VRhAs, (100) film, about 12 Å thick, with Bi for the outermost As by r2SCAN -> net moment 0.4 μB per atom
MnNiSe2 [P-3m1] by HSE06 (remark: doubtful) -> net moment 0.8 μB per atom
IrRh4, (110) surface slab, t_film ≈ 8 Å, surface ∥ parent {210}_cubic, outermost Rh → Co by r2SCAN -> net moment 0.5 μB per atom
BaFeN3 [C2/m, #12], (010) surface, 4.4 Å thin film by WC -> net moment 0.0 μB per atom
Cs4IrS2O2 [P-1, #2] by HSEsol -> net moment 0.1 μB per atom
PtCoGe [P3m1, #156], (11-20) surface, 8.1 Å thin film by HSE12s -> net moment 0.7 μB per atom
HfTaV [P3m1, #156] by PBEsol -> net moment 0.1 μB per atom
ScMnPt2 [I4/mmm], (100) surface, 8.2 Å film by PBEsol -> net moment 1.0 μB per atom